Simulation summary

Within r2SCAN+rVV10, PbLu2Br2 (R-3m, No. 166) is found to have an energy offset between the first and second valence bands of 0.00 eV.
Within r2SCAN+rVV10, SrCaHgAs2 (Cmc21, No. 36) is found to have an energy offset between the first and second valence bands of 0.09 eV.
Within r2SCAN+rVV10, C8H10N4O5 (P-1, No. 2) is found to have an energy offset between the first and second valence bands of 0.00 eV.
Within r2SCAN+rVV10, Ba3P2 (I-42d, No. 122) is found to have an energy offset between the first and second valence bands of 0.00 eV.
Ba2SiSe4 (P21/c, No. 14) was studied in r2SCAN+rVV10, where its energy offset between the first and second valence bands equals 0.00 eV.
Ba(OH)Cl (Pnma, No. 62) was studied in r2SCAN meta-GGA, where its energy offset between the first and second valence bands equals 0.00 eV.
Within r2SCAN meta-GGA, BiTiSbO6 (P-31c, No. 163) is found to have an energy offset between the first and second valence bands of 1.13 eV.
GaSb3(PO4)6 (R3, No. 146) was studied in r2SCAN meta-GGA, where its energy offset between the first and second valence bands equals 0.00 eV.
LaAcN2 (R-3m, No. 166) was studied in r2SCAN meta-GGA, where its energy offset between the first and second valence bands equals 0.20 eV.
Ag2PbSeS (I4cm, No. 108) was studied in r2SCAN+rVV10, where its energy offset between the first and second valence bands equals 0.00 eV.
K2TbYSe4 (P2/m) was studied in r2SCAN+rVV10, where its energy offset between the first and second valence bands equals 0.00 eV.
C13H10O5 (P-1, No. 2) was studied in r2SCAN+rVV10, where its energy offset between the first and second valence bands equals 0.00 eV.
AlAs3S5Cl4 (P21/m, No. 11) was studied in r2SCAN+rVV10, where its energy offset between the first and second valence bands equals 0.00 eV.
Na7PaS6 (R3, No. 146) was studied in r2SCAN meta-GGA, where its energy offset between the first and second valence bands equals 0.01 eV.
Within r2SCAN meta-GGA, ZnF2 (P42/nmc) is found to have an energy offset between the first and second valence bands of 0.26 eV.
C9H11AlO2Se (P-1, No. 2) was studied in r2SCAN+rVV10, where its energy offset between the first and second valence bands equals 0.15 eV.
Within r2SCAN+rVV10, ordered Cs0.5Rb0.5InI4 (R-3, No. 148) is found to have an energy offset between the first and second valence bands of 0.00 eV.
Within r2SCAN+rVV10, K8Sb2Po (Immm, No. 71) is found to have an energy offset between the first and second valence bands of 0.00 eV.
ordered Cs2Mg0.5Cd0.5Pb (C2/m, No. 12) was studied in r2SCAN meta-GGA, where its energy offset between the first and second valence bands equals 0.12 eV.
NaLi4AuO4 (C2/m) was studied in r2SCAN meta-GGA, where its energy offset between the first and second valence bands equals 0.32 eV.
Within r2SCAN meta-GGA, Y7O6F9 (C2) is found to have an energy offset between the first and second valence bands of 0.05 eV.
Within r2SCAN meta-GGA, Sr3LaRhO6 (R-3c, No. 167) is found to have an energy offset between the first and second valence bands of 0.03 eV.
Within r2SCAN meta-GGA, K3(B12H12)Br (R-3m) is found to have an energy offset between the first and second valence bands of 0.00 eV.
Within r2SCAN meta-GGA, La5AcN6 (C2/m, No. 12) is found to have an energy offset between the first and second valence bands of 0.15 eV.
Within r2SCAN+rVV10, (H3O)2SiF6·2H2O (P21/c, No. 14) is found to have an energy offset between the first and second valence bands of 0.00 eV.
Within r2SCAN meta-GGA, RbAcTiO4 (P21/m, No. 11) is found to have an energy offset between the first and second valence bands of 0.00 eV.
Zr3Ni4Bi2Sb2 (I-42m, No. 121) was studied in r2SCAN meta-GGA, where its energy offset between the first and second valence bands equals 0.02 eV.
Within r2SCAN+rVV10, BaCa3Br8 (R-3m) is found to have an energy offset between the first and second valence bands of 0.31 eV.
CsYP2O7 (P21/c, No. 14) was studied in r2SCAN meta-GGA, where its energy offset between the first and second valence bands equals 0.00 eV.
Within r2SCAN meta-GGA, CdHF3 (P21/c) is found to have an energy offset between the first and second valence bands of 0.00 eV.
NaPbYBr6 (P-31c) was studied in r2SCAN+rVV10, where its energy offset between the first and second valence bands equals 0.27 eV.
CsCeF5 (Immm, No. 71) was studied in r2SCAN meta-GGA, where its energy offset between the first and second valence bands equals 0.09 eV.